First-principles data

HoRhGe2 (Immm, No. 71) | r2SCAN | main component V_zz of the EFG tensor at Rh: -6.67 ×10²¹ V/m² | EFG asymmetry parameter η at the Rh site: 0.80